Formula  Space group  Theory  Result
Be₃CuMn₂  P6₃/mmc, hexagonal  r2SCAN  bulk elastic modulus 116 GPa
FeBrCl  I-4  r2SCAN+U  calculated VBM–CBM gap 2.93 eV